{"compound": "non-crystalline Si₃₁.₆Y₆.₉O₃₇.₅N₂₄", "method": "r2SCAN+rVV10", "remark": "a learned potential made the glass", "Cahill-Watson-Pohl minimum thermal conductivity at T = 300 K [W/(m·K)]": 1.2, "Cahill–Pohl κ_min in the high-temperature limit [W/(m·K)]": 1.5, "longitudinal wave velocity [km s⁻¹]": 7.10, "S-wave velocity [km s⁻¹]": 3.97}
{"compound": "non-crystalline Ta₁₈.₈La₁₃.₆O₆₇.₅", "method": "r2SCAN+rVV10", "remark": "a learned potential made the glass", "Cahill-Watson-Pohl minimum thermal conductivity at T = 300 K [W/(m·K)]": 0.74, "Cahill–Pohl κ_min in the high-temperature limit [W/(m·K)]": 0.80, "longitudinal wave velocity [km s⁻¹]": 4.21, "S-wave velocity [km s⁻¹]": 2.15}
{"compound": "non-crystalline Ta₁₅.₇Si₁₀.₈Hf₄.₃O₆₉.₃", "method": "r2SCAN+rVV10", "remark": "a learned potential made the glass; the cells have voids", "Cahill-Watson-Pohl minimum thermal conductivity at T = 300 K [W/(m·K)]": 0.77, "Cahill–Pohl κ_min in the high-temperature limit [W/(m·K)]": 0.83, "longitudinal wave velocity [km s⁻¹]": 4.20, "S-wave velocity [km s⁻¹]": 2.34}
{"compound": "non-crystalline (Sn₀.₇₁Hf₀.₂₉)O₂", "method": "r2SCAN+rVV10", "remark": "a learned potential made the glass", "Cahill-Watson-Pohl minimum thermal conductivity at T = 300 K [W/(m·K)]": 0.92, "Cahill–Pohl κ_min in the high-temperature limit [W/(m·K)]": 1.0, "longitudinal wave velocity [km s⁻¹]": 4.93, "S-wave velocity [km s⁻¹]": 2.53}
{"compound": "amorphous Ge28Si17Te29Se26", "method": "r2SCAN+rVV10", "remark": "a learned potential made the glass; its conductivities tend to be high", "Cahill-Watson-Pohl minimum thermal conductivity at T = 300 K [W/(m·K)]": 0.30, "Cahill–Pohl κ_min in the high-temperature limit [W/(m·K)]": 0.31, "longitudinal wave velocity [km s⁻¹]": 2.58, "S-wave velocity [km s⁻¹]": 1.42}
{"compound": "non-crystalline Si₀.₃₃₇B₀.₆₆₃:H (17 at.% H, 1.849 g/cm3)", "method": "r2SCAN+rVV10", "remark": "a learned potential made the glass", "Cahill-Watson-Pohl minimum thermal conductivity at T = 300 K [W/(m·K)]": 1.4, "Cahill–Pohl κ_min in the high-temperature limit [W/(m·K)]": 1.8, "longitudinal wave velocity [km s⁻¹]": 7.69, "S-wave velocity [km s⁻¹]": 4.70}
{"compound": "amorphous Ti64Si36 oxide", "method": "r2SCAN+rVV10", "remark": "a learned potential made the glass", "Cahill-Watson-Pohl minimum thermal conductivity at T = 300 K [W/(m·K)]": 1.1, "Cahill–Pohl κ_min in the high-temperature limit [W/(m·K)]": 1.3, "longitudinal wave velocity [km s⁻¹]": 5.98, "S-wave velocity [km s⁻¹]": 3.38}
{"compound": "amorphous In79Zn21 oxide", "method": "r2SCAN+rVV10", "remark": "a learned potential made the glass", "Cahill-Watson-Pohl minimum thermal conductivity at T = 300 K [W/(m·K)]": 0.92, "Cahill–Pohl κ_min in the high-temperature limit [W/(m·K)]": 1.0, "longitudinal wave velocity [km s⁻¹]": 5.12, "S-wave velocity [km s⁻¹]": 2.55}